rev-vdW-DF2 gives Ir(EtCp)(chd) adsorbed on Ir(111) precovered with 5.6 CO per nm² (1.61 nm² cell, chd: 1,3-cyclohexadiene) a minimum adsorbate–surface C–Ir distance of 2.28 Å, a longest intra-adsorbate C-C bond length of 1.54 Å and a longest iridium-carbon bond length in the adsorbate of 2.40 Å.